## Zn2AsBr, arsenic-site selenium in a sheet, 1 in 9
PBE results
remark: doubtful: the moment doesn't fit the electron count, so bands are partly filled on this k-mesh
net spin magnetic moment per cell: 0.500 Bohr magnetons
largest on-site spin moment: 0.087 Bohr magnetons

## CoNiSbI in P3m1
PBE results
average DOS within approximately ±0.2 eV of the Fermi level: 0.775 states/eV per atom

## BaZrO3 in I4/mcm, N substituting for O (site 2 of 2), 16.7% N
r²SCAN results
net spin magnetic moment per cell: 1 Bohr magnetons
largest on-site spin moment: 0.583 Bohr magnetons

## KSbSe2 in P2/c
HSE06@PBE results
theoretical VBM–CBM gap: 1.80 eV